## Na2BaPa2O7 (space group I4/mmm)
r2SCAN results
formation energy: -3.29 eV/atom

## LaPd$_{3}$Zn$_{9}$ (space group C2/m, #12)
r2SCAN results
formation energy: -0.40 eV/atom

## Ba12CuAu5 (space group C2/m)
r²SCAN+rVV10 results
formation energy: -0.41 eV/atom

## Zr$_{4}$Bi$_{2}$Sb (space group I$\bar{4}$2d, #122)
r2SCAN results
formation energy: -0.54 eV/atom

## Na$_{4}$LiVCl$_{8}$ (space group Cmmm, #65)
r²SCAN+U results
formation energy: -1.91 eV/atom

## calcium boride (space group Pm$\bar{3}$m, #221)
r2SCAN results
formation energy: -0.48 eV/atom
expt.: formation enthalpy -28.6 kcal/mol (298 K)

## SrCaPd$_{2}$Zn (space group Imm2, #44)
r2SCAN results
formation energy: -0.65 eV/atom

## Fe$_{2}$Ge (space group P$\bar{6}$2m, #189)
r2SCAN results
formation energy: 0.04 eV/atom

## Rb$_{2}$MgFeH$_{6}$ (space group P$\bar{3}$m1, #164)
r2SCAN results
formation energy: -0.29 eV/atom

## Cs$_{2}$AgHgF$_{6}$ (space group I4/mmm, #139)
r2SCAN results
formation energy: -2.14 eV/atom

## RhPdAuBi (space group F$\bar{4}$3m, #216)
r2SCAN results
formation energy: -0.04 eV/atom

## BaPd$_{4}$Sn$_{2}$ (space group I4/mcm, #140)
r2SCAN results
formation energy: -0.66 eV/atom

## MgIr$_{4}$Si$_{6}$ (space group I$\bar{4}$2m, #121)
r2SCAN results
formation energy: -0.62 eV/atom

## Y$_{8}$AsTe$_{4}$S$_{3}$ (space group R$\bar{3}$m, #166)
r²SCAN+rVV10 results
formation energy: -1.90 eV/atom

## La$_{4}$Ni$_{3}$Ge$_{8}$ (space group Pmm2, #25)
r2SCAN results
formation energy: -0.78 eV/atom

## C$_{18}$H$_{34}$N$_{4}$O$_{6}$ (space group P$\bar{1}$, #2)
r²SCAN+rVV10 results
formation energy: -0.38 eV/atom

## ScRhIn$_{2}$ (space group Cmcm, #63)
r2SCAN results
formation energy: -0.63 eV/atom

## Tl$_{3}$NpBr$_{7}$ (space group Cm, #8)
r²SCAN+rVV10 results
formation energy: -1.24 eV/atom

## TlAgTcBr$_{6}$ (space group P312, #149)
r²SCAN+rVV10 results
formation energy: -0.60 eV/atom

## ordered BaSr$_{1.5}$Ca$_{0.5}$MgSi$_{2}$O$_{8}$ (space group Pm, #6)
r2SCAN results
formation energy: -3.26 eV/atom

## YHfSb (space group P4/nmm, #129)
r²SCAN+rVV10 results
formation energy: -0.87 eV/atom

## MnIn$_{2}$Cl$_{4}$ (space group Pbam, #55)
r²SCAN+U+rVV10 results
formation energy: -1.25 eV/atom

## Ba2Pd6CuSb (space group C2/m)
r2SCAN results
formation energy: -0.51 eV/atom

## Ag4Au2Ga (space group Cmmm)
r2SCAN results
formation energy: -0.01 eV/atom

## Cu$_{5}$Ge$_{2}$Te$_{7}$ (space group C2, #5)
r²SCAN+rVV10 results
formation energy: -0.11 eV/atom

## BiCmS3 (space group Pnma)
r2SCAN results
formation energy: -1.34 eV/atom

## MoRh$_{2}$ (space group Cmcm, #63)
r2SCAN results
formation energy: -0.25 eV/atom

## Mn$_{2}$B$_{3}$ (space group Cmcm, #63)
r2SCAN results
formation energy: -0.35 eV/atom

## ordered W$_{0.5}$Mo$_{0.5}$C (space group Imm2, #44)
r2SCAN results
formation energy: -0.15 eV/atom

## Rb$_{2}$YMg$_{3}$F$_{12}$ (space group R$\bar{3}$m, #166)
r2SCAN results
formation energy: -3.51 eV/atom

## La$_{2}$NiRh (space group Fm$\bar{3}$m, #225)
r2SCAN results
formation energy: -0.44 eV/atom

## CsRbNpBr6 (space group P-31c)
r²SCAN+U results
formation energy: -1.84 eV/atom